Calculated properties

Task: estimate the PBEsol on r²SCAN geometries result for Co diffusing by the vacancy mechanism in IrO2 (iridium oxide) (P4_2/mnm, no. 136) (on Ir's site, paired with a vacancy of Ir) (remark: not checked against measurements).
Answer: solute–vacancy binding energy (positive = attractive) 0.00 eV

Task: estimate the r²SCAN with half a core hole result for an O atom (neighbours Zn at 1.93 Å (which has 3 O), Zn at 1.99 Å (4 O), Zn at 2.03 Å (4 O), Zn at 2.04 Å (4 O)) in amorphous In-Ga-Zn-O (In:Ga:Zn = 2:1:3) (defect-free, quenched sample 7, 1 eV broadening, energy scale calibrated to ZnO's measured peak) (remark: not checked against measurements; a learned potential made the glass).
Answer: O K-edge XAS peak cross-section (1st of 2 peaks) 1.30 Mb and σ_abs at O K-edge peak 2 of 2 1.07 Mb

Q: What does RPBE//rev-vdW-DF2 give for SiHI2 adsorbed on Si-terminated IrSi(011) (axes b < a < c) precovered with 8.9 Cl per nm² (1.57 nm² cell) (remark: the same calculation in rev-vdW-DF2 missed its lab check on clean surfaces; an adsorbed state may be short-lived)?
A: The coverage-induced change in adsorption energy from the clean surface (positive if weaker) is 2.08 eV.

Task: estimate the r²SCAN molecular dynamics result for one impact of a neutral 25 eV Ar atom on bare amorphous Al2O3 (incident along the normal, aimed at a point 0.1 Å from the highest atom, which is O, on a line that passes 0.10 Å from O at the top and 1.49 Å from Al 0.5 Å below the top, slab at 0 K, depths below the host's highest atom, negative above it) (remark: the total energy wasn't well conserved; one trajectory, not a mean; a learned potential made the glass).
Answer: slab kinetic energy at 62.6 fs 13.27 eV, slab kinetic energy at 103.8 fs 10.33 eV, slab kinetic energy at 146.3 fs 10.66 eV, slab kinetic energy at 186.8 fs 9.17 eV, slab kinetic energy at 261.4 fs 8.21 eV and slab kinetic energy at 297.4 fs 7.39 eV

Task: estimate the harmonic transition-state theory on optB88-vdW//rev-vdW-DF2 result for the reaction CH2CH(CH2)NC(CH2)NC(CH2)CH2* → CH2C(CH2)NC(CH2)N* + CH2CHCH2* on Ni/Si-terminated NiSi(010) (axes b < a < c) (remark: the same calculation in rev-vdW-DF2 missed its lab check on barriers).
Answer: log10 of the forward rate constant in s⁻¹ at 200 °C 4.4, log10 of the forward rate constant in s⁻¹ at 300 °C 6.0 and log10 of the forward rate constant in s⁻¹ at 400 °C 7.2

Task: estimate the rev-vdW-DF2 result for Ni(dmap)2 adsorbed on Al-terminated NiAl(100) (dmap: 1-dimethylamino-2-propoxide) (remark: a bond is so stretched that an adsorbate may be little more than its pieces).
Answer: shortest Ni–Al bond length between adsorbate and surface 2.31 Å, shortest bond between an Ni atom of the adsorbate and an Ni atom of the surface 2.66 Å, shortest O–Al bond length between adsorbate and surface 1.79 Å, shortest N–Al bond length between adsorbate and surface 2.22 Å, d(C–C) in the adsorbate 1.53 Å and longest carbon-oxygen bond length in the adsorbate 1.44 Å

Task: estimate the PBEsol ΔSCF on r²SCAN+rVV10 geometries result for a C atom (bonded to 3 H and N; one of 6 alike) of intact adsorbed HfCp(NMe2)3 on clean Pt(111) surface (coverage 0.94 per nm²) (remark: its lab check passed, but had no case like this).
Answer: BE(C 1s) relative to the Fermi edge with single-line experimental calibration 285.11 eV

Q: What does rev-vdW-DF2 give for Si2Cl6* ⟶ SiCl2SiCl3* + Cl* on a 2.7 nm⁻² EtCp-precovered, Si-terminated CoSi2(111) surface (1.49 nm² cell) (remark: the barrier may be too high, as the path starts above the reactants' lowest state; the layer rearranges into a higher form than its reference, and a lower one may exist; the barrier may be too low, as DFT didn't follow the whole path)?
A: The transition-state Si–Cl bond length for the bond being broken is 2.66 Å, the abs(ν_imag) at the TS, rigid slab is 106 1/cm, the net adsorbate charge at the transition state from Bader analysis is -0.77 e and the ΔE_ZPE‡ for the forward reaction is -0.06 eV.

Q: What does PBEsol on HSE06 geometries give for Sc on Zr's site in monoclinic ZrO2 (P21/c) (charge 0, spin 1/2, about C1 symmetry) (remark: a lower, rearranged state exists)?
A: The sum of O atomic spin populations is 1.05 electrons, the sum of Sc atomic spin populations is -0.01 electrons and the sum of Zr atomic spin populations is -0.04 electrons.

Task: estimate the rev-vdW-DF2 result for the reaction Rh(EtCp)(chd)* + H* → Rh(chd)* + EtCpH* on Rh(211) (EtCpH: 1-ethylcyclopentadiene, chd: 1,3-cyclohexadiene) (remark: this method missed its lab check; an adsorbate's ring lies on the surface, and has nearly left its metal; the path may rise further; only an estimate, as no saddle converged).
Answer: activation barrier from reactants adsorbed at infinite separation 2.88 eV

Q: What does LAK on r²SCAN geometries give for an H atom (of a hydroxyl; nearest O at 0.971 and 2.20 Å; its O has In at 2.23 Å (which has 6 O), In at 2.26 Å (5 O)) at interstitial H (charge +1; as a hydroxyl; nearest metals In at 2.6 Å, In at 2.6 Å, In at 2.8 Å, Ga at 2.8 Å and Ga at 3.0 Å) in a-In-Ga-O (cation ratio In:Ga = 2:1) (remark: such values missed their lab check, which had only other elements; a learned potential made the glass)?
A: The ²H C_Q is 0.285 MHz and the quadrupolar asymmetry is 0.08.

Q: What does PBEsol on HSE06 geometries give for an O vacancy (charge +2; 4.3 Å into the amorphous Al2O3 from the interface; nearest its centre are Al at 2.0 Å, O at 2.0 Å and Al at 2.1 Å) in a stack of amorphous Al2O3 film on amorphous InGaZnO4 (remark: atoms' shifts narrowly missed their lab check; one small model of the interface; includes a wider rearrangement of the stack)?
A: The defect-induced initial-state Al 2p CLS of a single atom at 2.3 Å from the centre of the defect is 0.52 eV, the defect-induced initial-state O 1s CLS of a single atom at 2.4 Å from the centre of the defect is 0.76 eV, the initial-state contribution to the defect-induced O 1s binding-energy shift ΔEB of an individual atom 2.7 Å from the defect center (algebraically lower of 2 distinct shifts at that distance) is 0.82 eV, the defect-induced O 1s core-level binding energy shift (initial-state approximation, mean of 2 atoms at 2.7 Å from the defect centre, higher-valued of 2 groups there) is 0.93 eV, the defect-induced initial-state O 1s CLS of a single atom at 2.9 Å from the centre of the defect is 0.62 eV and the initial-state contribution to the defect-induced O 1s binding-energy shift ΔEB of an individual atom 3.2 Å from the defect center (algebraically lower of 2 distinct shifts at that distance) is 0.10 eV.

Q: What does DD-PBE0 on HSE06 geometries give for Ta on Sn's site next to a vacancy of Sn in rutile SnO2 (P42/mnm) (charge -2, spin 1/2, about C1 symmetry, nucleus: Ta with 6 O at 1.82 to 2.15 Å, part of the defect, 5.03 Å from the atom with the most spin) (remark: transition-metal guests' couplings missed their lab check; the isotropic part lacks core polarization)?
A: The ¹⁸¹Ta anisotropic hyperfine parameter b (A∥ = a + 2b) is 0.08 MHz.

Task: estimate the r²SCAN+rVV10 result for the reaction NH3(g) → N(surface) + 3/2 H2(g) on initially bare Al(100), after adsorbing 6.3 N per nm² (1.27 nm² cell) (remark: this method missed its lab check; a rebuilt layer, which a real surface needn't reach).
Answer: avg. reaction energy, zero to current coverage -0.97 eV

Task: estimate the PBEsol result for polar orthorhombic HfO2 (Pca2₁) with N on 3.12% of anion sites, charge-compensated by vacancies on 1.56% of O sites ((111) film at 0% biaxial strain, Hf32O61N2 cell, uniform polarization reversal with the polar and spacer layers swapping roles) (remark: the same calculation in r2SCAN+rVV10 missed its lab check; another path to the same state is lower; real films switch at far lower fields).
Answer: ideal coercive field from the steepest point of the switching energy profile, forward 16.4 MV/cm and homogeneous-switching coercive field from the path's steepest slope, backward 14.5 MV/cm

Task: estimate the ωB97M-V/SMD//B3LYP-D4 with 12 explicit outer waters result for the aqueous equilibrium [In(C3H4N2)2(H2O)4]³⁺ ⇌ [In(C3H4N2)2(OH)(H2O)3]²⁺ + H⁺ (ligand, in any protonation state: imidazole) (remark: this method missed its lab check; the method's mean absolute error on like measurements is 1.6 log units; a structure keeps a stray imaginary mode).
Answer: −log₁₀ Ka (T = 25 °C) 4.5 and standard free energy of reaction (ΔG°_r, 25 °C) 25.9 kJ/mol

Task: estimate the HSE06 on r²SCAN+rVV10 geometries result for Pr:HfO2 in the non-polar Pbcn phase, with Pr on 6.25% of cation sites and compensating V_O on 1.56% of O sites (stress-free, one quasi-random Hf30Pr2O63 cell) (remark: not checked against measurements).
Answer: E − E_Pca2_1 22.3 meV per formula unit

Task: estimate the PBEsol on HSE06 geometries result for S on Si's site next to Zn on Si's site in diamond cubic Si (Fd-3m) (charge +1, spin 1/2, about Cs symmetry, nucleus: Si with 4 Si at 2.35 to 2.37 Å, 2.36 Å from the atom with the most spin, mean of 2 alike) (remark: probably depends on the cell's size).
Answer: Voronoi atomic spin population ρ 0.030 electrons

Q: What does PBEsol give for the band of the O-H stretch of weakly hydrogen-bonded OH bonded to Si (the higher in wavenumber of 2 such; one mode per cell) at the reacting site before the step O-SiMe3* + AlMe2(OiPr) → O-AlMe(OiPr)* + SiMe4 (earlier: SiMe3(NMe2) binds at O-H and loses NMe2 as HNMe2) on SiO2(101) (α-cristobalite, 4.9 single silanols/nm²) (1.6 nm² cell) (remark: not checked against measurements)?
A: The absolute IR intensity A per cell (E-field perpendicular to the surface) is 0.6 km/mol.

Task: estimate the LAK on r²SCAN geometries result for an O atom (neighbours Ga at 1.82 Å (which has 4 O), Ga at 1.85 Å (3 O), Ga at 2.18 Å (5 O); 2.17 Å from the defect) at an O vacancy with one H 3.4 Å away (charge 0; as H on metal; the missing O was bonded to 3 Ga; the metals nearest to the vacant site are Ga at 2.2 Å, Ga at 2.4 Å, Ga at 2.6 Å, Ga at 3.1 Å and Ga at 3.3 Å) in Ga2O3 (amorphous) (remark: not checked against measurements; a learned potential made the glass; this form is never the stable one in HSE06).
Answer: ¹⁷O isotropic hfcc -49.4 MHz, ¹⁷O HFC tensor principal value of least magnitude -38.4 MHz, ¹⁷O hyperfine coupling Ayy (intermediate-magnitude principal value) -39.5 MHz and principal ¹⁷O hyperfine coupling constant of largest magnitude -70.2 MHz

Task: estimate the PBE0-D3(BJ)//ωB97X-D3(BJ) result for the reactant complex (RC) of the protolysis Rh(NH2)2F4(g) + NH3(g) → Rh(NH2)3F3(g) + HF(g) (quartet) (remark: not checked against measurements).
Answer: enthalpy at 298 K with respect to the infinitely separated reactants -25.7 kJ/mol

Task: estimate the rev-vdW-DF2 result for the reaction SiClI3* → SiI3* + Cl* on Mo/Si-terminated tetragonal MoSi2(110) (remark: not checked against measurements).
Answer: reaction energy at infinite separation of the adsorbed species -0.52 eV

Task: estimate the HSE06-D3(BJ)//r²SCAN+rVV10 with a ωB97M-V cluster correction result for the etch step (*Ge)GeF3 → *GeF + GeF2(g) (GeF2 leaving; once the site has reacted with 2 HF) on H-terminated Ge(111) (one H per surface Ge atom) (1.25 nm² cell) (remark: r2SCAN+rVV10 missed its lab check on desorption; may include the relief of strain in an etched pit).
Answer: reaction energy to separated products 0.83 eV

Q: What does PBEsol on rescaled r²SCAN geometries give for the substitutional Zn-Cl pair (both on Cu sites) in Cu (copper) (Fm-3m, no. 225) (108-site supercell) (remark: the same calculation in r2SCAN missed its lab check on indium's pairs in Cu and Ag)?
A: The Eb of the most stable configuration found (Eb > 0 for attraction) is 0.010 eV.